Simulation summary

crystal; system; functional; Si–P distance to the leaving group [Å]
first intermediate in the aqueous oxidation of the Si-P bond of Si(OH)3-PH2 (a cluster model of phosphorus-doped silicon) by peracetic acid; "3 further explicit waters, etchant at 1 mol/L, multistep oxidation; at this point: with the bond whole after the oxidant has split"; B3LYP-D4/C-PCM; 2.282